First-principles data

Ba3Sr3SnGeO2 (#166) by MACE-MPA-0 (machine-learned potential) (remark: doubtful: the cell and its end members may not have kept one structure) => Ba3Sr3Sn2O2–Ba3Sr3Ge2O2 mixing energy (R-3m endmembers as reference) 2.292 meV atom⁻¹
Ca2SCl2 (#166), 2D form, 1 layer thick by TASK => valence band maximum below the vacuum level 7.54 eV
Mo2STe3 (C2/m), sheet, 2 layers by r²SCAN+rVV10 => valence band maximum below the vacuum level 4.52 eV
In3Ga2AsSb4 (#5), Si-for-Ga substitution (site 2 of 2), 1 out of 6 by DFT (LDA) (remark: doubtful: it includes the strain energy of another functional's geometry) => energy of substitution 1.18 eV
Cd3S2Se (#71), neutral interstitial O atom, 30-atom simulation cell by DFT (LDA) => computed largest gap near EF 0.390 eV, computed electronic gap between occupied and empty levels 0.390 eV
thortveitite-type Sc2Ge2O7 (C2/m), W substituting for Ge, 1 in 6 by DFT-PBEsol => total spin magnetic moment of the cell 2 μ_B
HfTaNb (#107) by DFT-PBEsol => enthalpy of formation 0.06 eV atom⁻¹
HgGaAlS3Se (#1), Tl-for-Hg substitution, 1 out of 5 by DFT (LDA) (remark: doubtful) => total spin magnetic moment of the cell 0.303 μ_B, maximum spin magnetic moment on a single atom 0.046 μ_B
Ca2Pd6Ge3 (10-10) surface (#189), 12.6 Å thick film by DFT-PBEsol => E_vac − EF 3.66 eV
Sr2MgZn, (110) surface slab, thickness ~8 Å, Tl replacing the outermost Mg atoms by DFT-r2SCAN => computed VBM–CBM gap 0.00 eV
Eu2Zn3In (#8) by DFT-PBEsol => magnetization M 2.36 μ_B/atom
ScZr4N4 (#87), P-for-N substitution, 1 out of 16 by SevenNet-l3i5 (machine-learned potential) => energy of substitution 1.86 eV
CaLaSe2 (001) surface (#141), 8.9 Å thick film by HISS => computed VBM–CBM gap 0.00 eV
W2N3, O substituting for N (3-fold site) in a sheet, 1 in 21 by DFT-HSE06 => energy of substitution -3.40 eV
BaAgF5 (P-1), (001) surface, 7.6 Å film by AM05 => valence band maximum below the vacuum level 8.21 eV
Mg3Ru2Ga3 (P-62m) by DFT-HSE06 => DOS near EF (about ±0.4 eV) 0.367 states/eV per atom